amorphous indium gallium oxide with an atomic In:Ga ratio of 2:1, O atom (neighbours Ga at 1.89 Å (which has 4 O), Ga at 2.02 Å (5 O), In at 2.19 Å (7 O), In at 2.23 Å (6 O)), defect-free, quenched sample 2, 1 eV broadening, energy scale calibrated to ZnO's measured peak; r2SCAN with half a core hole (remark: such values missed their lab check; a learned potential made the glass); O K-edge absorption threshold (taken at a cross-section of 0.25 Mb) 532.22 eV; centre of gravity of the oxygen K-edge X-ray absorption spectrum over 528–548 eV 539.15 eV; energy position of peak 1 of 4 in the O K-edge X-ray absorption near-edge structure 533.9 eV; O K-edge NEXAFS peak energy (2nd peak out of 4) 538.4 eV; O K-edge photoabsorption peak location (no. 3 of 4) 541.6 eV; O K-edge XANES peak energy (peak 4 of 4) 545.3 eV
amorphous indium zinc oxide with an atomic In:Zn ratio of 5:1, O atom (neighbours Zn at 1.99 Å (which has 4 O), In at 2.11 Å (6 O), In at 2.12 Å (5 O); 3.23 Å from the defect) at an O vacancy (charge 0; the missing O was bonded to 3 In and 1 Zn; nearest metals In at 2.0 Å, In at 2.2 Å, In at 2.5 Å, Zn at 3.3 Å and In at 3.5 Å), 1 eV broadening, energy scale calibrated to ZnO's measured peak; LAK with a full core hole on r2SCAN geometries (remark: such values missed their lab check; a learned potential made the glass; it may ionize in a larger cell); O K-edge absorption threshold (taken at a cross-section of 0.25 Mb) 531.07 eV; centre of gravity of the oxygen K-edge X-ray absorption spectrum over 528–548 eV 538.33 eV; energy position of peak 1 of 4 in the O K-edge X-ray absorption near-edge structure 532.7 eV; O K-edge NEXAFS peak energy (2nd peak out of 4) 538.5 eV; O K-edge photoabsorption peak location (no. 3 of 4) 542.4 eV; O K-edge XANES peak energy (peak 4 of 4) 544.8 eV
amorphous indium zinc oxide with an atomic In:Zn ratio of 1:2, O atom (neighbours Zn at 1.94 Å (which has 4 O), Zn at 2.05 Å (5 O), In at 2.18 Å (5 O), In at 2.24 Å (6 O)), defect-free, quenched sample 5, 1 eV broadening, energy scale calibrated to ZnO's measured peak; r2SCAN with a full core hole (remark: such values missed their lab check; a learned potential made the glass); O K-edge absorption threshold (taken at a cross-section of 0.25 Mb) 531.78 eV; centre of gravity of the oxygen K-edge X-ray absorption spectrum over 528–548 eV 538.24 eV; energy position of peak 1 of 3 in the O K-edge X-ray absorption near-edge structure 534.0 eV; O K-edge NEXAFS peak energy (2nd peak out of 3) 538.1 eV; O K-edge photoabsorption peak location (no. 3 of 3) 543.9 eV
In-Ga-Zn oxide (amorphous, 1:1:4 metal atomic ratio), O atom (neighbours Ga at 1.90 Å (which has 4 O), Ga at 1.93 Å (4 O), Zn at 2.04 Å (4 O), In at 2.33 Å (5 O); 3.16 Å from the defect) at an O vacancy (charge 0; the missing O was bonded to 2 In and 2 Zn; nearest metals In at 1.5 Å, Zn at 1.8 Å, Zn at 2.2 Å, Ga at 3.0 Å and In at 3.1 Å), 1 eV broadening, energy scale calibrated to ZnO's measured peak; r2SCAN with half a core hole (remark: such values missed their lab check; a learned potential made the glass); O K-edge absorption threshold (taken at a cross-section of 0.25 Mb) 532.52 eV; centre of gravity of the oxygen K-edge X-ray absorption spectrum over 528–548 eV 539.09 eV; energy position of peak 1 of 2 in the O K-edge X-ray absorption near-edge structure 535.8 eV; O K-edge NEXAFS peak energy (2nd peak out of 2) 540.2 eV
amorphous In-Ga-Zn oxide (In:Ga:Zn = 2:3:1), O atom (of a hydroxyl; neighbours Ga at 1.93 Å (which has 4 O), Ga at 2.17 Å (5 O); H at 0.971 Å; 0.97 Å from the defect) at interstitial H (charge +1; as a hydroxyl; nearest metals Ga at 2.4 Å, Ga at 2.7 Å, Ga at 2.7 Å, Ga at 3.4 Å and In at 3.5 Å), 1 eV broadening, energy scale calibrated to ZnO's measured peak; r2SCAN with a full core hole (remark: such values missed their lab check; a learned potential made the glass); O K-edge absorption threshold (taken at a cross-section of 0.25 Mb) 534.17 eV; centre of gravity of the oxygen K-edge X-ray absorption spectrum over 528–548 eV 539.22 eV; energy position of peak 1 of 2 in the O K-edge X-ray absorption near-edge structure 536.4 eV; O K-edge NEXAFS peak energy (2nd peak out of 2) 539.6 eV
In-Ga-Zn oxide (amorphous, 1:2:1 metal atomic ratio), O atom (neighbours Ga at 1.84 Å (which has 4 O), Ga at 1.90 Å (5 O), In at 2.39 Å (5 O)), defect-free, quenched sample 6, 1 eV broadening, energy scale calibrated to ZnO's measured peak; r2SCAN with a full core hole (remark: such values missed their lab check; a learned potential made the glass); O K-edge absorption threshold (taken at a cross-section of 0.25 Mb) 531.79 eV; centre of gravity of the oxygen K-edge X-ray absorption spectrum over 528–548 eV 538.34 eV; energy position of peak 1 of 2 in the O K-edge X-ray absorption near-edge structure 534.9 eV; O K-edge NEXAFS peak energy (2nd peak out of 2) 543.7 eV
amorphous gallium zinc oxide with an atomic Ga:Zn ratio of 1:1, O atom (of a hydroxyl; neighbours Ga at 1.89 Å (which has 4 O), Ga at 1.92 Å (4 O); H at 0.982 Å; 0.98 Å from the defect) at interstitial H (charge +1; as a hydroxyl; nearest metals Ga at 2.4 Å, Ga at 2.5 Å, Ga at 2.6 Å, Zn at 2.9 Å and Zn at 3.1 Å), 1 eV broadening, energy scale calibrated to ZnO's measured peak; r2SCAN with a full core hole (remark: such values missed their lab check; a learned potential made the glass; includes a lasting rearrangement of the glass); O K-edge absorption threshold (taken at a cross-section of 0.25 Mb) 534.50 eV; centre of gravity of the oxygen K-edge X-ray absorption spectrum over 528–548 eV 539.77 eV; energy position of peak 1 of 2 in the O K-edge X-ray absorption near-edge structure 537.1 eV; O K-edge NEXAFS peak energy (2nd peak out of 2) 538.7 eV